1. amorphous InGaZnO4 (cooled at 3 K/ps), O atom (bonded to 1 In and 2 Ga; 2.62 Å from the defect) at an O vacancy holding one H (charge -1; as H on metal; the missing O was bonded to 3 In; nearest metals In at 1.9 Å, In at 1.9 Å, In at 2.0 Å, Zn at 2.9 Å and Ga at 3.5 Å): r2SCAN (remark: not checked against measurements; a learned potential made the glass; metals trap two of the electrons, and in HSE06 such forms are almost never as stable as charge +1; includes a lasting rearrangement of the glass; without the cell's charged background, about 0.2 eV higher per unit of positive charge; with the core hole its sign may differ) initial-state chemical shift of the O 1s binding energy from its mean in the defect-free film 0.23 eV, O 1s binding energy shift in the initial-state approximation, relative to the same atom without the defect -0.36 eV
2. a-SiO₂ slab with 4.1 surface OH per nm², reaction O-H* + InCp → O-In* + CpH (InCp = (cyclopentadienyl)indium) at a full inhibitor layer of (dimethylamino)trimethylsilane (bound by SiMe3(NMe2) + H* → SiC3H9* + C2H7N; 2.8 per nm²), less one molecule per cell,, 1.45 nm² cell, gas at 10 Pa: transition-state theory on r2SCAN+rVV10 (remark: not checked against measurements; one patch of a glass that a learned potential made; the slab has a lower form; with estimated vibrations) log10 of the net rate per site in s⁻¹ at 150 °C, ignoring competing reactions -2.5, log10 of the net rate per site in s⁻¹ at 250 °C, ignoring competing reactions -1.9, log10 of the net rate per site in s⁻¹ at 350 °C, ignoring competing reactions -1.5